Calculations on the reaction CH3CH2C(O)CCCHCHCH* → CH3CH2C(O)CCCHCHC* + H* on Mo(321) with r2SCAN+rVV10//rev-vdW-DF2 (remark: the same calculation in rev-vdW-DF2 missed its lab check) yield a forward activation barrier from the adsorbed reactant of 0.55 eV.
With RPBE//rev-vdW-DF2, we obtain for cyclo[CCH(O)CH2CHCHCH]_ads → cyclo[CCH(O)CHCHCHCH]_ads + H_ads at the ruthenium (10-11) surface a forward activation barrier from the adsorbed reactant of 0.49 eV.